PBEsol predicts that the band of the N-C stretch of CH3 bonded to N (mixed with the C-C stretch of CH3 bonded to C; the 2nd highest in wavenumber of 3 such; one mode per cell) at the reacting site after the step N-H* + Hf(NEtMe)4 → N-Hf(NEtMe)3* + HNEtMe on AlN(10-10), with one NH2 on each top Al and one H on each top N (0.9 nm² cell) (remark: the product may have lower forms) has an ω_harm of 1051 cm^-1.